First-principles data

[DFT (PBEsol)] Al3B3Sb4As2 [P3m1, no. 156]: Debye temperature ΘD from the average sound velocity = 335.3 K